First-principles data

monoclinic Hf2SnPtS8 (C2/m, No. 12) was studied in DFT-PBEsol, where its shear modulus (Hill average) equals 26.54 GPa, its Young's modulus (Hill average) equals 65.49 GPa, its Poisson's ratio (Hill average) equals 0.234, its longitudinal speed of sound in a polycrystal equals 3.595 km/s and its transverse speed of sound in a polycrystal equals 2.119 km/s.
Within MACE-MPA-0 (machine-learned potential), monoclinic V4Cr3Fe (C2, No. 5) is found to have a shear modulus (Hill average) of 85.87 GPa, a Young's modulus (Hill average) of 228.4 GPa, a highest zone-centre vibration of the computed cell of 310.0 cm⁻¹, an energy of mixing from VCr and VFe in the Imma structure of 12.81 meV/atom, a Poisson's ratio (Hill average) of 0.330 and a longitudinal speed of sound in a polycrystal of 6.958 km/s.
Within DFT-r2SCAN, rhombohedral ordered Ba0.5Ca0.5Se (R-3m, No. 166) is found to have a shear modulus (Hill average) of 27.12 GPa, a Young's modulus (Hill average) of 67.59 GPa, an elastic constant C11 of 76.24 GPa, an elastic constant C12 of 24.70 GPa and an elastic constant C13 of 30.50 GPa.
Within PET-MAD-S 1.6 (machine-learned potential), tetragonal Hf3Mo2Pd (P4/mmm, No. 123) is found to have a shear modulus (Hill average) of 46.86 GPa, a Young's modulus (Hill average) of 126.6 GPa, an elastic constant C11 of 198.7 GPa, an elastic constant C12 of 127.5 GPa, an elastic constant C13 of 102.8 GPa and an elastic constant C33 of 212.3 GPa.
Within BEEF-vdW, SnGe5N8 (F-43m) is found to have a shear modulus (Hill average) of 128.5 GPa, a Young's modulus (Hill average) of 314.6 GPa, an elastic constant C11 of 290.2 GPa, an elastic constant C12 of 139.5 GPa and an elastic constant C44 of 183.8 GPa.
rhombohedral InAlTe3 (R3c, No. 161) was studied in PET-OMAD-S (machine-learned potential), where its shear modulus (Hill average) equals 14.61 GPa, its Young's modulus (Hill average) equals 40.00 GPa, its elastic constant C11 equals 78.64 GPa, its elastic constant C12 equals 45.58 GPa, its elastic constant C13 equals 34.89 GPa and its elastic constant C33 equals 72.33 GPa.
Within DFT-PBEsol, tetragonal Rb2TaSBr5 (I4mm, No. 107) is found to have a shear modulus (Hill average) of 6.75 GPa, a Young's modulus (Hill average) of 17.27 GPa, an elastic constant C11 of 27.72 GPa, an elastic constant C12 of 5.08 GPa and an elastic constant C13 of 8.75 GPa.
Within DFT-PBEsol, cubic AgBa2ReO6 (Fm-3m, No. 225) is found to have a shear modulus (Hill average) of 24.46 GPa, a Young's modulus (Hill average) of 68.20 GPa, an elastic constant C11 of 152.4 GPa, an elastic constant C12 of 85.01 GPa, an elastic constant C44 of 19.71 GPa and a Poisson's ratio (Hill average) of 0.394.
Rb2HgSiSe4 (I-42m) was studied in PET-OMat-S (machine-learned potential), where its shear modulus (Hill average) equals 6.77 GPa, its Young's modulus (Hill average) equals 18.08 GPa, its elastic constant C11 equals 29.67 GPa, its elastic constant C12 equals 11.37 GPa, its elastic constant C13 equals 6.37 GPa and its elastic constant C33 equals 63.57 GPa.
Within PET-OMat-S (machine-learned potential), PtZn2Cu (Cmmm) is found to have a shear modulus (Hill average) of 45.71 GPa, a Young's modulus (Hill average) of 123.9 GPa, a Poisson's ratio (Hill average) of 0.355, a longitudinal speed of sound in a polycrystal of 4.188 km/s, a transverse speed of sound in a polycrystal of 1.987 km/s and an elastic Debye temperature of 276.4 K.
orthorhombic InAl2P2As (Imm2, No. 44) was studied in DFT-PBEsol, where its shear modulus (Hill average) equals 38.56 GPa, its Young's modulus (Hill average) equals 98.81 GPa, its Poisson's ratio (Hill average) equals 0.281, its Vickers hardness (empirical estimate) equals 5.822 GPa and its longitudinal speed of sound in a polycrystal equals 5.835 km/s.
Within SevenNet-l3i5 (machine-learned potential), KPtF6 (R-3) is found to have a shear modulus (Hill average) of 7.52 GPa, a Young's modulus (Hill average) of 19.38 GPa, an elastic constant C11 of 26.78 GPa, an elastic constant C12 of 10.98 GPa, an elastic constant C13 of 7.12 GPa and an elastic constant C33 of 33.88 GPa.
SmYO2Br2 (Imma) was studied in SevenNet-0 (machine-learned potential) (remark: doubtful: it relaxed to a cell whose proportions differ from the given one's by over 8%), where its shear modulus (Hill average) equals 14.92 GPa, its Young's modulus (Hill average) equals 36.84 GPa, its highest zone-centre vibration of the computed cell equals 549.5 cm⁻¹, its Poisson's ratio (Hill average) equals 0.234, its longitudinal speed of sound in a polycrystal equals 2.928 km/s and its transverse speed of sound in a polycrystal equals 1.724 km/s.
HfV2C2N (P3m1) was studied in PET-OMat-S (machine-learned potential), where its shear modulus (Hill average) equals 160.3 GPa, its Young's modulus (Hill average) equals 396.0 GPa, its elastic constant C11 equals 455.5 GPa, its elastic constant C12 equals 143.1 GPa, its elastic constant C13 equals 147.1 GPa and its elastic constant C33 equals 456.4 GPa.
Within MACE-MPA-0 (machine-learned potential), cubic Nb6IrNi (Pm-3, No. 200) is found to have a shear modulus (Hill average) of 83.28 GPa, a Young's modulus (Hill average) of 219.8 GPa, an elastic constant C11 of 352.4 GPa, an elastic constant C12 of 129.2 GPa, an elastic constant C44 of 68.35 GPa and a Poisson's ratio (Hill average) of 0.320.
Within PET-OMat-S (machine-learned potential), orthorhombic VPdGeSi (Pmn21, No. 31) is found to have a shear modulus (Hill average) of 46.77 GPa, a Young's modulus (Hill average) of 124.8 GPa, a Poisson's ratio (Hill average) of 0.334, a longitudinal speed of sound in a polycrystal of 5.137 km/s, a transverse speed of sound in a polycrystal of 2.565 km/s and an elastic Debye temperature of 346.8 K.
RbSrMgIn (F-43m) was studied in PET-OMat-S (machine-learned potential), where its shear modulus (Hill average) equals 4.44 GPa, its Young's modulus (Hill average) equals 12.08 GPa, its elastic constant C11 equals 14.97 GPa, its elastic constant C12 equals 14.15 GPa, its elastic constant C44 equals 12.90 GPa and its Poisson's ratio (Hill average) equals 0.360.
trigonal NaGaPH (P3m1, No. 156) was studied in DFT-PBEsol, where its shear modulus (Hill average) equals 27.67 GPa, its Young's modulus (Hill average) equals 67.24 GPa, its elastic constant C11 equals 118.9 GPa, its elastic constant C12 equals 33.14 GPa and its elastic constant C13 equals 16.79 GPa.
tetragonal MgBeSi2As4 (I-4, No. 82) was studied in PET-OMAD-S (machine-learned potential), where its shear modulus (Hill average) equals 36.68 GPa, its Young's modulus (Hill average) equals 93.39 GPa, its highest zone-centre vibration of the computed cell equals 489.1 cm⁻¹, its energy of mixing from MgSiAs2 and BeSiAs2 in the I-42d structure equals 40.10 meV/atom, its Poisson's ratio (Hill average) equals 0.273 and its longitudinal speed of sound in a polycrystal equals 5.535 km/s.
Within MACE-MPA-0 (machine-learned potential), monoclinic TiCr5 (C2/m, No. 12) is found to have a shear modulus (Hill average) of 71.39 GPa, a Young's modulus (Hill average) of 190.1 GPa, a Poisson's ratio (Hill average) of 0.331, a longitudinal speed of sound in a polycrystal of 6.425 km/s, a transverse speed of sound in a polycrystal of 3.227 km/s and an elastic Debye temperature of 465.2 K.
NbZn2Al3 (P4/mmm) was studied in PET-OMAD-S (machine-learned potential), where its shear modulus (Hill average) equals 24.16 GPa, its Young's modulus (Hill average) equals 66.88 GPa, its elastic constant C11 equals 175.2 GPa, its elastic constant C12 equals 68.03 GPa, its elastic constant C13 equals 47.66 GPa and its elastic constant C33 equals 186.8 GPa.
Within PET-OMat-S (machine-learned potential), AuRhCuZn (F-43m) is found to have a shear modulus (Hill average) of 37.96 GPa, a Young's modulus (Hill average) of 105.4 GPa, an elastic constant C11 of 170.2 GPa, an elastic constant C12 of 151.4 GPa, an elastic constant C44 of 86.57 GPa and a Poisson's ratio (Hill average) of 0.389.
Within DFT-PBEsol, RbCsMgBrCl3 (I4mm) is found to have a shear modulus (Hill average) of 8.98 GPa, a Young's modulus (Hill average) of 23.19 GPa, an elastic constant C11 of 40.69 GPa, an elastic constant C12 of 12.11 GPa, an elastic constant C13 of 9.13 GPa and an elastic constant C33 of 27.96 GPa.
rhombohedral Ca2LaTaO6 (R-3, No. 148) was studied in MACE-MPA-0 (machine-learned potential), where its shear modulus (Hill average) equals 60.37 GPa, its Young's modulus (Hill average) equals 155.8 GPa, its elastic constant C11 equals 230.1 GPa, its elastic constant C12 equals 102.0 GPa, its elastic constant C13 equals 69.34 GPa and its elastic constant C33 equals 185.3 GPa.